First-principles data

BAs, interstitial Cl diffusion, zinc-blende, 1- charge state by RPA+ on r2SCAN's orbitals (remark: r2SCAN's gap at that k-point is only 0.41 eV in one structure, and the RPA is unsure at small gaps; this method missed its lab check) -> activation energy for 3D migration 1.69 eV
baddeleyite (ZrO<sub>2</sub>), Cu substituting for Zr (CuZr) by r2SCAN with HSE06 band edges -> ZPL of the conduction-band-to-defect transition (initial charge state -1) 3.31 eV, Franck–Condon relaxation energy on electron trapping by the -1 charge state 0.96 eV, mean phonon energy E<sub>ph</sub> for capture of an electron by the -1 charge state 51 meV, classical electron capture barrier for charge state -1 1.44 eV, PL peak position for radiative electron capture by the -1 charge state 2.35 eV, full width at half maximum of the emission band at room temperature for electron capture at charge -1 0.60 eV
K<sub>2</sub>GeF<sub>6</sub> (space group #164), F-site vacancy (VF) by DD-RSH-CAM -> (+/0) level relative to the valence band maximum 9.38 eV, (+/0) level's depth below the conduction band minimum 4.09 eV, (0/-) level relative to the valence band maximum 9.71 eV, (0/-) level's depth below the conduction band minimum 3.76 eV
BaSr2AlO4F (space group I4/mcm), Sr vacancy, in the growth that favours it most by r2SCAN with HSE06 band edges (remark: further charges may be stable) -> defect formation energy ΔH<sub>D</sub>,q (q = -1, E<sub>F</sub> = E<sub>V</sub>) 3.67 eV, defect formation energy ΔH<sub>D</sub>,q (q = -2, E<sub>F</sub> = E<sub>V</sub>) 5.29 eV